Simulation summary

trigonal Ti2HfBa3O9 (P-3m1), conduction-band electrons by HSE06+SOC → peak τ-scaled power factor σS²/τ at 300 K 24 ×10¹⁰ W/(m K² s), peak τ-scaled power factor σS²/τ at 600 K 63 ×10¹⁰ W/(m K² s), peak τ-scaled power factor σS²/τ at 900 K 94 ×10¹⁰ W/(m K² s)
InS (Pnnm), electrons by PBEsol on HSE06 bands → multivalley density of states effective mass (300 K) 0.67 m_e, band-edge effective density of states at T = 300 K 1.4 ×10¹⁹ per cm³, modelled thermopower at 300 K for a carrier density of 1 × 10¹⁸ cm⁻³ -400 μV/K, modelled peak thermoelectric power factor at 300 K 6.4 μW/(cm K²), high-frequency dielectric constant 7.70, low-frequency dielectric constant ε(0) 14.0
hexagonal CuDy3SiS7 (P63) by r2SCAN meta-GGA → high-frequency dielectric constant 6.90, ε_ionic 8.28, index of refraction (n) 2.63, double refraction 0.060, sub-bandgap reflectance 0.201, αel 37.9 Å³ per formula unit
BiSF (Pnma) by r2SCAN+rVV10 → E_form -1.44 eV/atom
trigonal MnBr2 (P-3m1) by r2SCAN+U+rVV10 → averaged Mn self-IFC 77 N/m, averaged Br self-IFC 66 N/m
hexagonal CdO (P63mc), at a temperature of 300 K by r2SCAN meta-GGA → phonon frequency below which 50% of the heat is carried for a grain size of 100 nm 66 cm-1, phonon frequency below which 90% of the heat is carried for a grain size of 100 nm 154 cm-1
trigonal ScAgBaF6 (P-31c), conduction-band electrons by HSE06+SOC → Seebeck coefficient α for a doping density of 1e+18/cm³ at 600 K -524 μV/K, Seebeck coefficient α for a doping density of 1e+19/cm³ at 600 K -328 μV/K, Seebeck coefficient α for a doping density of 1e+20/cm³ at 600 K -147 μV/K
rhombohedral HoRbO2 (R-3m), at a temperature of 300 K by r2SCAN meta-GGA → median group velocity vg of the heat carriers in the most thermally resistive direction 1.6 km/s, median lifetime of heat-carrying phonons along the direction of lowest thermal conductivity 12 ps